Calculated properties

| compound | symmetry | method | remark | result |
|---|---|---|---|---|
| Re2WMoTe8 | Pm | PET-OMat-S (machine-learned potential) | doubtful: it includes the strain energy of another functional's geometry | energy of formation -0.07 eV/atom |
| PbSrRu2O6 | #225 | LAK | - | density of states within about 0.2 eV of the Fermi level 0.271 states/eV per atom; spin polarisation near the Fermi level -66.96 %; largest spin moment on one atom 1.423 μB |